Calculated properties

formula  symmetry  case  method  remark  result
trigonal ZnS  P3m1  (10-10)-plane biaxial strain: -1%  PBEsol  -  lowest optical phonon at the zone centre (negative if imaginary) 32.42 cm⁻¹
trigonal In4Ga2As3Sb3  P3m1  +0.5% uniaxial deformation along [1-100]  PBEsol  -  lowest optical phonon at the zone centre (negative if imaginary) 23.81 cm⁻¹
tetragonal Sc2RuIn  P4/mmm  1 GPa  HSE06  -  lowest optical phonon at the zone centre (negative if imaginary) 119.6 cm⁻¹
LiScC  F-43m  -  PBEsol  -  lowest optical phonon at the zone centre (negative if imaginary) 461.2 cm⁻¹; mean lattice thermal conductivity at 300 K 46.66 W/(m K); mean lattice thermal conductivity at 300 K with a single isotope of each element 47.63 W/(m K); birefringence (extraordinary less ordinary index) 0.000
orthorhombic Ta7Mo  Cmmm  (010)-plane biaxial strain: -1.6%  r2SCAN  -  lowest optical phonon at the zone centre (negative if imaginary) 96.45 cm⁻¹
orthorhombic Ga5AlP4Sb2  Pmm2  -  PBEsol  -  lowest optical phonon at the zone centre (negative if imaginary) 48.45 cm⁻¹
rhombohedral InGaAl3N5  R3m  -  r2SCAN  -  lowest optical phonon at the zone centre (negative if imaginary) 74.88 cm⁻¹; mean electronic relative permittivity 5.074; long-wavelength refractive index (mean over directions) 2.253
1T-GeI2  -  -  rev-vdW-DF2  -  lowest optical phonon at the zone centre (negative if imaginary) 68.97 cm⁻¹; mean lattice thermal conductivity at 300 K 1.527 W/(m K); lattice thermal conductivity across the c axis at 300 K 1.997 W/(m K); lattice thermal conductivity along the c axis at 300 K 0.588 W/(m K); mean lattice thermal conductivity at 300 K with a single isotope of each element 1.531 W/(m K)
Mg4RhAu  P4/mmm  -  HSE06  -  lowest optical phonon at the zone centre (negative if imaginary) 52.81 cm⁻¹
rhombohedral Y2Ga2Se  R-3m  -  PBEsol  -  lowest optical phonon at the zone centre (negative if imaginary) 118.3 cm⁻¹; resistivity from phonons at 300 K (in the basal plane) 45.81 μΩ cm; resistivity from phonons at 300 K (along c) 33.33 μΩ cm; electron-phonon coupling constant λ 0.324; electrons' mean free path at 300 K 9.310 nm
1T-VTe2  -  [1-100], [11-20] shear strain component = +6.75%  HSE06+D3(BJ)  -  lowest optical phonon at the zone centre (negative if imaginary) 106.2 cm⁻¹
tetragonal La4Pt3O8  I4/mmm  -  r2SCAN  -  lowest optical phonon at the zone centre (negative if imaginary) -31.80 cm⁻¹
LiLa2AuO2Se2  P-4m2  -  PBEsol  -  lowest optical phonon at the zone centre (negative if imaginary) 34.91 cm⁻¹
hexagonal Au3Ag2In  P-6m2  -  PET-OMAD-S (machine-learned potential)  -  lowest optical phonon at the zone centre (negative if imaginary) 25.02 cm⁻¹
HgZrF6  R-3  -  r2SCAN  doubtful: it relaxed to a cell whose proportions differ from the given one's by over 8%  lowest optical phonon at the zone centre (negative if imaginary) 76.65 cm⁻¹; mean electronic relative permittivity 2.432; long-wavelength refractive index (mean over directions) 1.559; birefringence (extraordinary less ordinary index) 0.043
tetragonal Sr4ZnTl  P4/mmm  -  HSE06  -  lowest optical phonon at the zone centre (negative if imaginary) 32.07 cm⁻¹